C16H12CdCl2N4O2 in C2/c, (100) surface, ending in H over H and C, from the bulk band edges by r²SCAN+rVV10 → CBM depth below vacuum 2.71 eV
Ba$_7$Zr(BO$_3$)$_6$ in R-3, lanthanum at the barium position (LaBa), site 3a at 0 0 0 by r²SCAN with HSE06 band edges (remark: further charges may be stable) → emission FWHM at 300 K for hole capture in charge state 0 0.75 eV
(001) CaY$_2$Te$_2$Se$_2$ surface in P2/m, half a plane of Ca termination above Te, from the bulk band edges by r²SCAN+rVV10 → ionization potential 3.58 eV
Ba2GeAs2 in P21/c, (010) surface, ending in Ba over Ba and 2 As, from the bulk band edges by HSE06 → ionization potential 2.78 eV
Mn$_2$SnBr$_6$ in C2/m by r²SCAN+U+rVV10 → volume per atom 29.4 Å³/atom
Cu$_2$HgSiTe$_2$S$_2$ in C2, tellurium vacancy (VTe) by r²SCAN with HSE06 band edges → zero-phonon transition energy for hole capture by the q = -1 defect 0.83 eV, lattice reorganization energy λ (h⁺ capture, initial q = -1) 0.17 eV, average vibrational quantum for hole capture by a center of charge -1 20 meV, classical hole capture barrier (q = -1) 0.63 eV, luminescence band maximum for radiative capture of a hole by the defect with charge -1 0.66 eV, emission FWHM at 300 K for hole capture in charge state -1 0.23 eV
(111) BaPtGa surface in P2$_1$3, Pt termination above 3 Ga and, on the other side, Ba termination above Ga by r2SCAN → average surface energy 0.79 J/m2, half the trace of the mean surface stress tensor (tensile positive) 0.0 N/m
(1-11) ordered Sb$_2$Se$_{2.625}$S$_{0.375}$ surface in P-1, 4 Se termination above 3 Se by r²SCAN+rVV10 → surface energy 0.27 J/m2
wurtzite InSb in P63mc, (11-20) surface, ending in InSb over InSb by r²SCAN+rVV10 → azimuthally averaged tensile surface stress 0.4 N/m
(02-21) Fe$_3$Al$_{13}$ surface in R3c, Al termination above Fe by r2SCAN → work function Φ 4.36 eV
(001) orthorhombic MnP surface in Pnma, P termination above Mn by r2SCAN → azimuthally averaged tensile surface stress -1.4 N/m
ordered Mg$_{0.25}$Hg$_{0.25}$Zn$_{0.5}$S in I-42m, lithium at the mercury position (LiHg), in the growth that favours it most by r²SCAN with HSE06 band edges (remark: further charges may be stable) → formation energy at the VBM for charge state +1 1.31 eV, formation energy at the VBM for charge state 0 1.07 eV, formation energy at the VBM for charge state -1 1.46 eV
(01-11) hexagonal perovskite Ba$_5$Nb$_4$O$_{15}$ surface, BaO$_2$ termination above O, from the bulk band edges by r2SCAN → CBM depth below vacuum 2.75 eV
alpha-quartz SiO2 in P3221, S on O's site next to interstitial K by PBE0 (remark: S_O–K_i(+1) is lower with its parts further apart) → E$_b$ ((S$_{\mathrm{O}}$–K$_{\mathrm{i}}$)$^{+1}$ formed from S$_{\mathrm{O}}^{0}$ + K$_{\mathrm{i}}^{+1}$, energy released on pairing) 0.02 eV
CrHfSe$_4$ in C2/m by r²SCAN+rVV10 → energy of exfoliation 19.1 meV/Å², exfoliation energy per atom 71 meV/atom, E$_{exf}$ (lower-energy stacking) 21.8 meV/Å², density of states D(E$_F$) of the free-standing layer 0.38 per eV per atom, single-layer work function Φ 6.13 eV
YIrSi in Pnma, (100) surface, ending in half a plane of Y over Ir by r2SCAN → surface energy 1.79 J/m2